Computed values

* Sn<sub>2</sub>SrTe<sub>3</sub> (Pmc2<sub>1</sub>): r2SCAN+rVV10 electron effective mass for density of states calculations 0.36 m₀, conduction-band effective DOS at 300 K 5.3e+18 per cm³, ΔE to next CB 0.31 eV, m<sub>h</sub>* 0.54 m₀, DOS effective mass m*<sub>DOS</sub> (holes) 1.3 m₀, valence band effective density of states N<sub>v</sub> at 300 K 3.9e+19 per cm³
* Ba2Mg2As2O (C2/m): r²SCAN electron effective mass for density of states calculations 0.43 m₀, conduction-band effective DOS at 300 K 7.2e+18 per cm³, ΔE to next CB 1.16 eV, m<sub>h</sub>* 0.90 m₀, DOS effective mass m*<sub>DOS</sub> (holes) 2.1 m₀, valence band effective density of states N<sub>v</sub> at 300 K 7.8e+19 per cm³
* LaNiSb (F-43m): r²SCAN electron effective mass for density of states calculations 3.3 m₀, conduction-band effective DOS at 300 K 1.5e+20 per cm³, ΔE to next CB 1.98 eV, m<sub>h</sub>* 0.40 m₀, DOS effective mass m*<sub>DOS</sub> (holes) 1.1 m₀, valence band effective density of states N<sub>v</sub> at 300 K 2.8e+19 per cm³
* KAg2CeCl8 (P-1): r2SCAN+rVV10 electron effective mass for density of states calculations 5.0 m₀, conduction-band effective DOS at 300 K 2.8e+20 per cm³, splitting between the lowest CB and the next like-spin CB 0.45 eV, m<sub>h</sub>* 1.7 m₀, DOS effective mass m*<sub>DOS</sub> (holes) 6.1 m₀, valence band effective density of states N<sub>v</sub> at 300 K 3.7e+20 per cm³
* Ti<sub>3</sub>Zn<sub>2</sub>O<sub>8</sub> (R-3m): r²SCAN electron effective mass for density of states calculations 0.90 m₀, conduction-band effective DOS at 300 K 2.1e+19 per cm³, ΔE to next CB 0.09 eV, m<sub>h</sub>* 2.1 m₀, DOS effective mass m*<sub>DOS</sub> (holes) 4.5 m₀, valence band effective density of states N<sub>v</sub> at 300 K 2.4e+20 per cm³
* BiBaKO<sub>4</sub> (I4mm): r²SCAN electron effective mass for density of states calculations 0.71 m₀, conduction-band effective DOS at 300 K 1.5e+19 per cm³, ΔE to next CB 4.05 eV, m<sub>h</sub>* 4.1 m₀, DOS effective mass m*<sub>DOS</sub> (holes) 8.1 m₀, valence band effective density of states N<sub>v</sub> at 300 K 5.8e+20 per cm³
* UCd<sub>2</sub>SrO<sub>6</sub> (R3): r²SCAN electron effective mass for density of states calculations 37 m₀, conduction-band effective DOS at 300 K 5.5e+21 per cm³, ΔE to next CB 0.58 eV, m<sub>h</sub>* 6.1 m₀, DOS effective mass m*<sub>DOS</sub> (holes) 12 m₀, valence band effective density of states N<sub>v</sub> at 300 K 9.8e+20 per cm³
* C<sub>12</sub>H<sub>10</sub>BrNO (P-1): r2SCAN+rVV10 electron effective mass for density of states calculations 5.4 m₀, conduction-band effective DOS at 300 K 3.1e+20 per cm³, ΔE to next CB 0.11 eV, m<sub>h</sub>* 26 m₀, DOS effective mass m*<sub>DOS</sub> (holes) 18 m₀, valence band effective density of states N<sub>v</sub> at 300 K 1.9e+21 per cm³
* C<sub>17</sub>H<sub>19</sub>NO<sub>2</sub>S (Cc): r2SCAN+rVV10 electron effective mass for density of states calculations 11 m₀, conduction-band effective DOS at 300 K 9.3e+20 per cm³, ΔE to next CB 0.00 eV, DOS effective mass m*<sub>DOS</sub> (holes) 19 m₀, valence band effective density of states N<sub>v</sub> at 300 K 2e+21 per cm³, energy spacing of the two uppermost valence bands 0.00 eV
* In<sub>11</sub>Cu<sub>9</sub>Se<sub>20</sub> (I-4): r2SCAN+rVV10 electron effective mass for density of states calculations 2.7 m₀, conduction-band effective DOS at 300 K 1.1e+20 per cm³, ΔE to next CB 0.23 eV, m<sub>h</sub>* 2.2 m₀, DOS effective mass m*<sub>DOS</sub> (holes) 2.9 m₀, valence band effective density of states N<sub>v</sub> at 300 K 1.2e+20 per cm³
* Ra<sub>2</sub>H<sub>3</sub>Cl (P-3m1): r²SCAN electron effective mass for density of states calculations 1.4 m₀, conduction-band effective DOS at 300 K 4.1e+19 per cm³, ΔE to next CB 1.05 eV, m<sub>h</sub>* 0.61 m₀, DOS effective mass m*<sub>DOS</sub> (holes) 1.4 m₀, valence band effective density of states N<sub>v</sub> at 300 K 4e+19 per cm³
* CsMg4AsP2 (No. 123): r2SCAN+rVV10 electron effective mass for density of states calculations 0.36 m₀, conduction-band effective DOS at 300 K 5.3e+18 per cm³, ΔE to next CB 1.15 eV, m<sub>h</sub>* 1.4 m₀, DOS effective mass m*<sub>DOS</sub> (holes) 3.4 m₀, valence band effective density of states N<sub>v</sub> at 300 K 1.6e+20 per cm³
* C2H10CeCl3O3 (P-1): r2SCAN+rVV10 electron effective mass for density of states calculations 21 m₀, conduction-band effective DOS at 300 K 2.4e+21 per cm³, splitting between the lowest CB and the next like-spin CB 0.00 eV, exchange splitting between the conduction band minima of the two spin channels 0.85 eV, DOS effective mass m*<sub>DOS</sub> (holes) 19 m₀, valence band effective density of states N<sub>v</sub> at 300 K 2e+21 per cm³
* TcKF<sub>5</sub> (C2/c): r²SCAN electron effective mass for density of states calculations 7.0 m₀, conduction-band effective DOS at 300 K 4.6e+20 per cm³, splitting between the lowest CB and the next like-spin CB 0.41 eV, m<sub>h</sub>* 36 m₀, DOS effective mass m*<sub>DOS</sub> (holes) 19 m₀, valence band effective density of states N<sub>v</sub> at 300 K 2.1e+21 per cm³
* GaNa<sub>3</sub>K<sub>6</sub>P<sub>4</sub> (P6<sub>3</sub>/mmc): r2SCAN+rVV10 electron effective mass for density of states calculations 0.28 m₀, conduction-band effective DOS at 300 K 3.6e+18 per cm³, ΔE to next CB 0.23 eV, m<sub>h</sub>* 1.2 m₀, DOS effective mass m*<sub>DOS</sub> (holes) 4.9 m₀, valence band effective density of states N<sub>v</sub> at 300 K 2.7e+20 per cm³
* C21H14F2O2 (P-1): r2SCAN+rVV10 electron effective mass for density of states calculations 6.1 m₀, conduction-band effective DOS at 300 K 3.7e+20 per cm³, ΔE to next CB 0.01 eV, m<sub>h</sub>* 4.0 m₀, DOS effective mass m*<sub>DOS</sub> (holes) 6.3 m₀, valence band effective density of states N<sub>v</sub> at 300 K 3.9e+20 per cm³
* CoCsBr<sub>3</sub> (C2/m): r2SCAN+U+rVV10 electron effective mass for density of states calculations 15 m₀, conduction-band effective DOS at 300 K 1.5e+21 per cm³, splitting between the lowest CB and the next like-spin CB 0.00 eV, m<sub>h</sub>* 3.6 m₀, DOS effective mass m*<sub>DOS</sub> (holes) 4.4 m₀, valence band effective density of states N<sub>v</sub> at 300 K 2.3e+20 per cm³
* V<sub>6</sub>Mg<sub>2</sub>Cu<sub>4</sub>O<sub>21</sub> (P1): r²SCAN electron effective mass for density of states calculations 3.8 m₀, conduction-band effective DOS at 300 K 1.8e+20 per cm³, splitting between the lowest CB and the next like-spin CB 0.06 eV, exchange splitting between the conduction band minima of the two spin channels 0.13 eV, m<sub>h</sub>* 24 m₀, DOS effective mass m*<sub>DOS</sub> (holes) 6.6 m₀
* spinel Co<sub>2</sub>SiO<sub>4</sub>: r2SCAN+U electron effective mass for density of states calculations 8.7 m₀, conduction-band effective DOS at 300 K 6.4e+20 per cm³, splitting between the lowest CB and the next like-spin CB 0.00 eV, exchange splitting between the conduction band minima of the two spin channels 0.94 eV, m<sub>h</sub>* 4.8 m₀, DOS effective mass m*<sub>DOS</sub> (holes) 3.3 m₀
* LiEu<sub>2</sub>CN<sub>2</sub>Br<sub>3</sub> (Fd-3m): r²SCAN electron effective mass for density of states calculations 0.61 m₀, conduction-band effective DOS at 300 K 1.2e+19 per cm³, splitting between the lowest CB and the next like-spin CB 0.00 eV, exchange splitting between the conduction band minima of the two spin channels 0.42 eV, DOS effective mass m*<sub>DOS</sub> (holes) 43 m₀, valence band effective density of states N<sub>v</sub> at 300 K 7.1e+21 per cm³
* K<sub>2</sub>SnF<sub>6</sub>·H<sub>2</sub>O (Fddd): r²SCAN electron effective mass for density of states calculations 0.72 m₀, conduction-band effective DOS at 300 K 1.5e+19 per cm³, ΔE to next CB 0.85 eV, DOS effective mass m*<sub>DOS</sub> (holes) 31 m₀, valence band effective density of states N<sub>v</sub> at 300 K 4.3e+21 per cm³, energy spacing of the two uppermost valence bands 0.00 eV
* NH<sub>4</sub>NiMoSe<sub>4</sub> (P1): r2SCAN+rVV10 electron effective mass for density of states calculations 3.3 m₀, conduction-band effective DOS at 300 K 1.5e+20 per cm³, splitting between the lowest CB and the next like-spin CB 0.55 eV, m<sub>h</sub>* 1.9 m₀, DOS effective mass m*<sub>DOS</sub> (holes) 3.4 m₀, valence band effective density of states N<sub>v</sub> at 300 K 1.6e+20 per cm³
* SrCa2P2 (P-3m1): r2SCAN+rVV10 electron effective mass for density of states calculations 1.7 m₀, conduction-band effective DOS at 300 K 5.6e+19 per cm³, ΔE to next CB 1.05 eV, m<sub>h</sub>* 1.2 m₀, DOS effective mass m*<sub>DOS</sub> (holes) 1.8 m₀, valence band effective density of states N<sub>v</sub> at 300 K 5.9e+19 per cm³
* Zn<sub>2</sub>CdRb<sub>2</sub>S<sub>4</sub> (C2/m): r2SCAN+rVV10 electron effective mass for density of states calculations 0.26 m₀, conduction-band effective DOS at 300 K 3.4e+18 per cm³, ΔE to next CB 0.81 eV, m<sub>h</sub>* 1.0 m₀, DOS effective mass m*<sub>DOS</sub> (holes) 4.2 m₀, valence band effective density of states N<sub>v</sub> at 300 K 2.2e+20 per cm³
* CuAuCl4 (C2/c): r2SCAN+rVV10 electron effective mass for density of states calculations 6.3 m₀, conduction-band effective DOS at 300 K 4e+20 per cm³, ΔE to next CB 0.00 eV, m<sub>h</sub>* 4.4 m₀, DOS effective mass m*<sub>DOS</sub> (holes) 6.7 m₀, valence band effective density of states N<sub>v</sub> at 300 K 4.4e+20 per cm³
* Cs<sub>2</sub>Ge<sub>2</sub>S<sub>5</sub> (C2/c): r2SCAN+rVV10 electron effective mass for density of states calculations 0.91 m₀, conduction-band effective DOS at 300 K 2.2e+19 per cm³, ΔE to next CB 0.00 eV, m<sub>h</sub>* 8.9 m₀, DOS effective mass m*<sub>DOS</sub> (holes) 7.8 m₀, valence band effective density of states N<sub>v</sub> at 300 K 5.5e+20 per cm³
* ordered Sr<sub>0.5</sub>Ca<sub>0.5</sub>CdF<sub>4</sub> (I-4m2): r²SCAN electron effective mass for density of states calculations 0.53 m₀, conduction-band effective DOS at 300 K 9.8e+18 per cm³, ΔE to next CB 3.23 eV, m<sub>h</sub>* 4.0 m₀, DOS effective mass m*<sub>DOS</sub> (holes) 12 m₀, valence band effective density of states N<sub>v</sub> at 300 K 1e+21 per cm³
* ordered MgSe<sub>0.5</sub>S<sub>0.5</sub> (P-4m2): r²SCAN electron effective mass for density of states calculations 0.28 m₀, conduction-band effective DOS at 300 K 3.7e+18 per cm³, ΔE to next CB 0.61 eV, m<sub>h</sub>* 1.2 m₀, DOS effective mass m*<sub>DOS</sub> (holes) 4.9 m₀, valence band effective density of states N<sub>v</sub> at 300 K 2.7e+20 per cm³
* wurtzite GaP (P6<sub>3</sub>mc): r²SCAN electron effective mass for density of states calculations 1.1 m₀, conduction-band effective DOS at 300 K 2.8e+19 per cm³, ΔE to next CB 0.27 eV, m<sub>h</sub>* 0.61 m₀, DOS effective mass m*<sub>DOS</sub> (holes) 0.98 m₀, valence band effective density of states N<sub>v</sub> at 300 K 2.4e+19 per cm³ [observed: GaP (F-43m): hole mass 0.6 m_e (single value)]
* V<sub>4</sub>Bi<sub>3</sub>YO<sub>16</sub> (C222): r²SCAN electron effective mass for density of states calculations 8.3 m₀, conduction-band effective DOS at 300 K 6e+20 per cm³, ΔE to next CB 0.06 eV, m<sub>h</sub>* 1.7 m₀, DOS effective mass m*<sub>DOS</sub> (holes) 3.5 m₀, valence band effective density of states N<sub>v</sub> at 300 K 1.6e+20 per cm³
* TiCoY<sub>2</sub>O<sub>6</sub> (P2<sub>1</sub>/c): r2SCAN+U electron effective mass for density of states calculations 3.1 m₀, conduction-band effective DOS at 300 K 1.4e+20 per cm³, splitting between the lowest CB and the next like-spin CB 0.04 eV, m<sub>h</sub>* 5.9 m₀, DOS effective mass m*<sub>DOS</sub> (holes) 9.9 m₀, valence band effective density of states N<sub>v</sub> at 300 K 7.9e+20 per cm³
* Ti<sub>2</sub>KH<sub>2</sub>F<sub>11</sub> (P-1): r²SCAN electron effective mass for density of states calculations 31 m₀, conduction-band effective DOS at 300 K 4.3e+21 per cm³, ΔE to next CB 0.00 eV, DOS effective mass m*<sub>DOS</sub> (holes) 22 m₀, valence band effective density of states N<sub>v</sub> at 300 K 2.6e+21 per cm³, energy spacing of the two uppermost valence bands 0.01 eV